First-principles data

MnFe4PtNi4 intermetallic [P4mm] by SevenNet-l3i5 (machine-learned potential) (remark: doubtful: it relaxed to a cell whose proportions differ from the given one's by over 8%) -> E_f -0.08 eV per atom
gold aluminum sulfide AuAlS2 [P42/m] by DFT-HSE06 -> E_f -0.81 eV per atom
SnVSSe3 [Pm] by r²SCAN+D3(BJ) -> E_f -0.61 eV per atom
Ag3Al5 intermetallic [P3m1] by SevenNet-0 (machine-learned potential) -> E_f -0.03 eV per atom